Simulation summary

OFR2 predicts that simple cubic BaBiO3 has a density of states within about 0.2 eV of the Fermi level of 0.161 states/eV per atom.

DFT-HSE06 predicts that orthorhombic sodium silver gold telluride (Na2AgAuTe2) (#40) has a mean electron mass of 0.05 m_e.

HSE06+D3(BJ) predicts that C2H6Br5SeTa (Cmc21) (-0.8% biaxial strain in the (100) plane) has a theoretical band gap of 2.87 eV.

HSE12s gives orthorhombic Ta-Mo compound Ta3Mo5 (#44) a density of states within about 0.2 eV of the Fermi level of 0.414 states/eV per atom.

BEEF-vdW gives Pt5Ni3 (R-3m) a spin polarisation near the Fermi level of -64.26 % and a largest spin moment on one atom of 0.860 μB.

MACE-MPA-0 (machine-learned potential) predicts that monoclinic hafnium molybdenum nitride (Hf3Mo4N7) (#12) has a lowest optical phonon at the zone centre (negative if imaginary) of 73.38 cm⁻¹.

MACE-MPA-0 (machine-learned potential) predicts that tetragonal calcium cobalt ruthenium germanide (CaCoRuGe2) (#119) (+0.8% [001] uniaxial strain) has a volume of 17.6 Å³/atom.

SevenNet-l3i5 (machine-learned potential) predicts that orthorhombic Y-Fe-Co compound YFeCo (#74) has a volume of 16.1 Å³/atom.

DFT-PBEsol predicts that tetragonal NaAgTlPO4 (#82) has a volume of 14.4 Å³/atom.

PET-OMAD-S (machine-learned potential) predicts that Pb2Zn2STe3 (R3m) (remark: without LO-TO splitting) has a top optical phonon of 204 cm-1.

vdW-DF-cx predicts that orthorhombic chromium nickel boride (Cr2NiB2) (#71) has a theoretical band gap of 0.00 eV.

DFT-PBEsol predicts that tetragonal Ti-Fe-Co-Ir compound Ti8Fe6CoIr (#139) has a transverse speed of sound in a polycrystal of 3.370 km/s and an elastic Debye temperature of 480.4 K.

DFT-r2SCAN gives monoclinic scandium bismuth iron oxide (ScBi3Fe2O9) (#12) a net moment of 0.52 μB/atom.

DFT-PBEsol gives InAsS3Se (P1) (on the lattice of InPS3Se) a bulk modulus of 25 GPa.

r2SCAN+D3(BJ) gives C8H12S4 (P-1) (at 1.5 GPa) (remark: doubtful) a mean electron mass of 1.87 m_e.

DFT-r2SCAN gives scheelite SrWO4 (I41/a) (+3% uniaxial strain along [110]) (remark: doubtful) a hole mass (harmonic mean over directions) of 2.448 m_e.

DFT-HSE06 predicts that tetragonal W-Rh-Ni compound WRhNi2 (#139) ((100) in-plane biaxial strain of -1%) has a mean Fermi velocity of 4.860 10⁵ m/s.

DFT-PBEsol gives Li3BiO4 (I-43m) (on the lattice of Li3NbO4) an onset of strong absorption (10 per μm) of 2.118 eV, a reflectance at 589 nm of 20.36 %, a refractive index at 589 nm of 2.549, an extinction coefficient at 589 nm of 0.455, a refractive index at 193 nm of 2.903 and an extinction coefficient at 193 nm of 0.454.

DFT-PBEsol predicts that Y3CoO (P4/mbm) has an elastic constant C33 of 172.6 GPa, an elastic constant C44 of 39.79 GPa, a Poisson's ratio (Hill average) of 0.302, a longitudinal speed of sound in a polycrystal of 5.088 km/s, a transverse speed of sound in a polycrystal of 2.712 km/s and an elastic Debye temperature of 338.0 K.

DFT-r2SCAN gives cubic chromium arsenide (Cr2As) (#225) (remark: not the ground state; doubtful) an energy of formation of 0.09 eV/atom.

AM05 gives monoclinic Sn2Si4GeC (#6) a density of states within about 0.2 eV of the Fermi level of 0.114 states/eV per atom.

DFT-PBEsol predicts that tetragonal MgF2 ((001) in-plane biaxial strain of -3%) has a theoretical band gap of 7.11 eV. In the lab, unstrained MgF2 (P42/mnm) shows an optical gap of 11.8 eV (single crystal).

RPA@r2SCAN gives HfZrSiO6 (I4mm) an energy of formation of -2.89 eV/atom.

DFT-PBEsol predicts that tetragonal scandium aluminum gallium nitride (ScAl2Ga2N5) (#119) ((001)-plane biaxial strain: +1%, cell clamped out of plane) has an energy relative to the unstrained cell of 2.689 meV/atom and a mean in-plane stress, positive in tension of 3.847 GPa.